Simulation summary

[PBEsol on HSE06 geometries] Si (elemental silicon), Sc substitutional, charge 0, spin 1/2, about Cs symmetry, nucleus: Si with 3 Si at 2.32 Å and 1 Sc at 2.67 Å, with the most spin (remark: sensitive to the k-mesh; rough, as it's sensitive to the k-mesh; the isotropic part lacks core polarization): isotropic HFCC of ²⁹Si = -33.7 MHz, anisotropic ²⁹Si hyperfine constant b (A∥ = a + 2b) = -25.3 MHz